Computed values

r2SCAN+U run on Pb2MgPuO6 in P21/c finished: occupation n_5f per Pu atom = 4.7, barycentre of the filled part of the Pu 5f band referenced to the valence band edge Ev = -2.28 eV, occupation n_2p per O atom = 4.8, barycentre of the filled part of the O 2p band referenced to the valence band edge Ev = -2.74 eV
DFT-r2SCAN run on TlOsO4 in I41/a finished: occupation n_2p per O atom = 4.7, barycentre of the filled part of the O 2p band referenced to the Fermi energy = -5.21 eV
r2SCAN+rVV10 run on Ra3Sb2S8 in P-3m1 finished: occupation n_5s per Sb atom = 1.3, barycentre of the filled part of the Sb 5s band referenced to the valence band edge Ev = -10.73 eV, occupation n_5p per Sb atom = 2.5, occupation n_3p per S atom = 4.9, barycentre of the filled part of the S 3p band referenced to the valence band edge Ev = -1.71 eV
DFT-r2SCAN run on HfZrCTe in P-6m2 finished: occupation n_5p per Te atom = 4.4, barycentre of the filled part of the Te 5p band referenced to the Fermi energy = -4.31 eV
DFT-r2SCAN run on VRh4Zn3 in R-3m finished: occupation n_3d per V atom = 3.7, barycentre of the filled part of the V 3d band referenced to the Fermi energy = -2.87 eV, occupation n_4d per Rh atom = 8.6, barycentre of the filled part of the Rh 4d band referenced to the Fermi energy = -2.66 eV, occupation n_3d per Zn atom = 10, barycentre of the filled part of the Zn 3d band referenced to the Fermi energy = -7.04 eV
r2SCAN+rVV10 run on Y8CN3 in R-3m finished: occupation n_4d per Y atom = 1.8, barycentre of the filled part of the Y 4d band referenced to the Fermi energy = -1.95 eV, occupation n_2p per C atom = 3.3, barycentre of the filled part of the C 2p band referenced to the Fermi energy = -2.24 eV, occupation n_2p per N atom = 4.1, barycentre of the filled part of the N 2p band referenced to the Fermi energy = -3.72 eV
DFT-r2SCAN run on Cs2AmO4 in I4/mmm finished: occupation n_5p per Cs atom = 5.9, barycentre of the filled part of the Cs 5p band referenced to the valence band edge Ev = -7.67 eV, occupation n_6d per Am atom = 1.6, barycentre of the filled part of the Am 6d band referenced to the valence band edge Ev = -3.66 eV, occupation n_5f per Am atom = 5.8, barycentre of the filled part of the Am 5f band referenced to the valence band edge Ev = -2.12 eV
r2SCAN+rVV10 run on CsBiN in C2/m finished: occupation n_5p per Cs atom = 6.0, barycentre of the filled part of the Cs 5p band referenced to the Fermi energy = -10.19 eV, occupation n_6s per Bi atom = 1.9, barycentre of the filled part of the Bi 6s band referenced to the Fermi energy = -10.73 eV, occupation n_6p per Bi atom = 3.6, barycentre of the filled part of the Bi 6p band referenced to the Fermi energy = -2.10 eV
r2SCAN+rVV10 run on Zn2PAt in I-42d finished: occupation n_3d per Zn atom = 10, barycentre of the filled part of the Zn 3d band referenced to the valence band edge Ev = -6.66 eV, occupation n_3p per P atom = 4.7, barycentre of the filled part of the P 3p band referenced to the valence band edge Ev = -2.20 eV, occupation n_6p per At atom = 5.6, barycentre of the filled part of the At 6p band referenced to the valence band edge Ev = -2.56 eV
DFT-r2SCAN run on Ti2IrPtCu2In2 in P-4m2 finished: occupation n_3d per Cu atom = 9.7, barycentre of the filled part of the Cu 3d band referenced to the Fermi energy = -3.20 eV, occupation n_5s per In atom = 1.2, barycentre of the filled part of the In 5s band referenced to the Fermi energy = -6.89 eV, occupation n_5p per In atom = 2.7, barycentre of the filled part of the In 5p band referenced to the Fermi energy = -3.61 eV
DFT-r2SCAN run on Ba2TaN3 in C2/c finished: occupation n_5p per Ba atom = 6.0, barycentre of the filled part of the Ba 5p band referenced to the valence band edge Ev = -11.92 eV, occupation n_5d per Ta atom = 3.1, barycentre of the filled part of the Ta 5d band referenced to the valence band edge Ev = -2.54 eV, occupation n_2p per N atom = 4.4, barycentre of the filled part of the N 2p band referenced to the valence band edge Ev = -1.51 eV
r2SCAN+U run on CsRbNpF6 in P-31c finished: occupation n_5p per Cs atom = 6.0, barycentre of the filled part of the Cs 5p band referenced to the valence band edge Ev = -6.76 eV, occupation n_4p per Rb atom = 6.0, barycentre of the filled part of the Rb 4p band referenced to the valence band edge Ev = -9.33 eV, occupation n_6d per Np atom = 1.2, barycentre of the filled part of the Np 6d band referenced to the valence band edge Ev = -4.22 eV
DFT-r2SCAN run on YMgGa6 in P4/mmm finished: occupation n_4d per Y atom = 2.4, barycentre of the filled part of the Y 4d band referenced to the Fermi energy = -2.85 eV, occupation n_4s per Ga atom = 1.2, barycentre of the filled part of the Ga 4s band referenced to the Fermi energy = -5.97 eV, occupation n_4p per Ga atom = 2.1, barycentre of the filled part of the Ga 4p band referenced to the Fermi energy = -3.64 eV
DFT-r2SCAN run on Ag4InGa in C2/m finished: occupation n_4s per Ga atom = 1.4, barycentre of the filled part of the Ga 4s band referenced to the Fermi energy = -6.37 eV, occupation n_4p per Ga atom = 2.5, barycentre of the filled part of the Ga 4p band referenced to the Fermi energy = -3.26 eV
DFT-r2SCAN run on Sc2Ga9Al in P4/mmm finished: occupation n_3d per Sc atom = 2.1, barycentre of the filled part of the Sc 3d band referenced to the Fermi energy = -2.29 eV, occupation n_4s per Ga atom = 1.1, barycentre of the filled part of the Ga 4s band referenced to the Fermi energy = -6.06 eV, occupation n_4p per Ga atom = 2.0, barycentre of the filled part of the Ga 4p band referenced to the Fermi energy = -4.07 eV
DFT-r2SCAN run on Zr4Sn2CN in P-3m1 finished: occupation n_4d per Zr atom = 2.9, barycentre of the filled part of the Zr 4d band referenced to the Fermi energy = -2.92 eV, occupation n_5s per Sn atom = 1.4, barycentre of the filled part of the Sn 5s band referenced to the Fermi energy = -7.80 eV, occupation n_5p per Sn atom = 2.8, barycentre of the filled part of the Sn 5p band referenced to the Fermi energy = -3.21 eV
DFT-r2SCAN run on W2MoAl8 in C2/m finished: occupation n_5d per W atom = 5.5, barycentre of the filled part of the W 5d band referenced to the Fermi energy = -2.16 eV, occupation n_4d per Mo atom = 5.8, barycentre of the filled part of the Mo 4d band referenced to the Fermi energy = -2.52 eV, occupation n_3p per Al atom = 2.1, barycentre of the filled part of the Al 3p band referenced to the Fermi energy = -4.11 eV
DFT-r2SCAN run on HfZr2Pd4As4 in Pm finished: occupation n_4s per As atom = 1.5, barycentre of the filled part of the As 4s band referenced to the Fermi energy = -12.02 eV, occupation n_4p per As atom = 3.7, barycentre of the filled part of the As 4p band referenced to the Fermi energy = -4.08 eV
DFT-r2SCAN run on HfGa in Cmcm finished: occupation n_5d per Hf atom = 3.0, barycentre of the filled part of the Hf 5d band referenced to the Fermi energy = -1.88 eV, occupation n_4s per Ga atom = 1.0, barycentre of the filled part of the Ga 4s band referenced to the Fermi energy = -6.96 eV, occupation n_4p per Ga atom = 2.4, barycentre of the filled part of the Ga 4p band referenced to the Fermi energy = -2.82 eV
r2SCAN+rVV10 run on C10H8I4N2Pd in P21/c finished: occupation n_2p per N atom = 3.5, barycentre of the filled part of the N 2p band referenced to the valence band edge Ev = -5.94 eV, occupation n_1s per H atom = 0.7, barycentre of the filled part of the H 1s band referenced to the valence band edge Ev = -6.65 eV, occupation n_4d per Pd atom = 8.9, barycentre of the filled part of the Pd 4d band referenced to the valence band edge Ev = -1.86 eV
DFT-r2SCAN run on HfZrIn in I4mm finished: occupation n_5d per Hf atom = 2.9, barycentre of the filled part of the Hf 5d band referenced to the Fermi energy = -1.68 eV, occupation n_4d per Zr atom = 3.0, barycentre of the filled part of the Zr 4d band referenced to the Fermi energy = -1.61 eV, occupation n_5s per In atom = 1.1, barycentre of the filled part of the In 5s band referenced to the Fermi energy = -6.22 eV
DFT-r2SCAN run on KZr(HPO4)(PO4) in P2/c finished: occupation n_3p per P atom = 1.0, barycentre of the filled part of the P 3p band referenced to the valence band edge Ev = -4.93 eV, occupation n_2p per O atom = 5.0, barycentre of the filled part of the O 2p band referenced to the valence band edge Ev = -2.65 eV
DFT-r2SCAN run on Ba2ScIrO6 in Fm-3m finished: occupation n_2p per O atom = 5.1, barycentre of the filled part of the O 2p band referenced to the Fermi energy = -3.55 eV
DFT-r2SCAN run on Ca2CuZn3Ga4 in P-4m2 finished: occupation n_4p per Ga atom = 3.0, barycentre of the filled part of the Ga 4p band referenced to the Fermi energy = -2.68 eV